[PET-OMAD-S (machine-learned potential)] monoclinic ReWTaP₃ (space group Cm): shear modulus (Hill average) = 112.8 GPa, Young's modulus (Hill average) = 291.4 GPa, Poisson's ratio (Hill average) = 0.292, longitudinal speed of sound in a polycrystal = 5.577 km/s, transverse speed of sound in a polycrystal = 3.025 km/s, elastic Debye temperature = 412.5 K
[SevenNet-0 (machine-learned potential)] cubic RbF (space group F4̄3m): shear modulus (Hill average) = 9.50 GPa, Young's modulus (Hill average) = 24.82 GPa, energy relative to the rocksalt structure = 89.80 meV/atom, Poisson's ratio (Hill average) = 0.306; vs experimental value: RbF (NaCl structure, Fm-3m): Young's modulus 33.35 GPa (polycrystal, 298 K, Voigt-Reuss-Hill average of single-crystal constants, from single-crystal elastic constants), Poisson's ratio 0.299 (polycrystal, 298 K, Voigt-Reuss-Hill average of single-crystal constants, from single-crystal elastic constants); RbF (rocksalt, Fm-3m): shear modulus 13 GPa
[PET-MAD-S 1.6 (machine-learned potential)] cubic Be₂C (space group Fm3̄m): shear modulus (Hill average) = 221.8 GPa, Young's modulus (Hill average) = 469.6 GPa, elastic constant C11 = 538.5 GPa, elastic constant C12 = -3.21 GPa, elastic constant C44 = 194.0 GPa, Poisson's ratio (Hill average) = 0.059; vs experimental value: Young's modulus 313.81 GPa (293 K), Poisson's ratio 0.1
[MACE-MPA-0+D3(BJ) (machine-learned potential)] monoclinic In₆P₄SbAs (space group Cm): shear modulus (Hill average) = 24.50 GPa, Young's modulus (Hill average) = 65.27 GPa
[PBE] half-Heusler PtTiGe: shear modulus (Hill average) = 59.23 GPa, Young's modulus (Hill average) = 157.3 GPa, elastic constant C11 = 203.6 GPa, elastic constant C12 = 126.7 GPa, elastic constant C44 = 79.17 GPa
[r²SCAN] beta-MoSi₂: shear modulus (Hill average) = 164.2 GPa, Young's modulus (Hill average) = 395.2 GPa, elastic constant C11 = 440.7 GPa, elastic constant C12 = 76.29 GPa, elastic constant C13 = 130.1 GPa; vs experimental value: MoSi2 (I4/mmm): Young's modulus 407 GPa (ceramic, sintered); MoSi2 (tetragonal, I4/mmm): shear modulus 164.8 GPa (about 95% dense, 5.991 g/cc)
[PET-OMat-S (machine-learned potential)] orthorhombic Ta₃HfC₄ (space group Pmmm): shear modulus (Hill average) = 185.2 GPa, Young's modulus (Hill average) = 458.3 GPa
[MACE-MPA-0 (machine-learned potential)] LiNbO3-type SnMnO₃ (remark: not the ground state): shear modulus (Hill average) = 66.79 GPa, Young's modulus (Hill average) = 177.2 GPa, elastic constant C11 = 283.9 GPa, elastic constant C12 = 145.2 GPa, elastic constant C13 = 119.2 GPa, elastic constant C33 = 216.0 GPa
[GFN1-xTB (tight binding)] B4PAs2Sb (space group R3m): shear modulus (Hill average) = 114.6 GPa, Young's modulus (Hill average) = 273.9 GPa, elastic constant C11 = 319.2 GPa, elastic constant C12 = 71.19 GPa, elastic constant C13 = 57.83 GPa, elastic constant C33 = 336.5 GPa
[PET-OMat-S (machine-learned potential)] orthorhombic Ag₃Ni (space group Cmmm): shear modulus (Hill average) = 32.96 GPa, Young's modulus (Hill average) = 89.76 GPa, Poisson's ratio (Hill average) = 0.361, longitudinal speed of sound in a polycrystal = 3.912 km/s, transverse speed of sound in a polycrystal = 1.822 km/s, elastic Debye temperature = 242.5 K
[PET-OMat-S (machine-learned potential)] orthorhombic SnSi₃C₂Ge₂ (space group Cmm2): shear modulus (Hill average) = 41.05 GPa, Young's modulus (Hill average) = 107.3 GPa, Poisson's ratio (Hill average) = 0.307, longitudinal speed of sound in a polycrystal = 5.652 km/s, transverse speed of sound in a polycrystal = 2.981 km/s, elastic Debye temperature = 388.0 K
[MACE-MPA-0 (machine-learned potential)] tetragonal Ru₂K₃OBr₁₀ (space group I4/mmm): shear modulus (Hill average) = 6.28 GPa, Young's modulus (Hill average) = 16.40 GPa, elastic constant C11 = 22.21 GPa, elastic constant C12 = 7.65 GPa, elastic constant C13 = 11.41 GPa, elastic constant C33 = 22.74 GPa